Formula, Space group, Method, Result
CsHgPo, No. 71, r2SCAN+rVV10, n(Cs 5p) per atom summed over filled states 6.0; centroid of the occupied Cs 5p PDOS (EF = 0) -9.47 eV; n(Hg 5d) per atom summed over filled states 10; centroid of the occupied Hg 5d PDOS (EF = 0) -7.41 eV; n(Po 6p) per atom summed over filled states 5.0; centroid of the occupied Po 6p PDOS (EF = 0) -1.94 eV
Y2Sc, No. 139, r2SCAN meta-GGA, "ωp 2.68 eV; Fermi-surface rms average of vF 2.83 ×10⁵ m/s; ρλ 20.8 ×10⁻¹⁶ Ω m²; ħω_p,min 1.55 eV; largest intraband plasma frequency 3.10 eV; ρλ along the most favorable axis 15.9 ×10⁻¹⁶ Ω m²"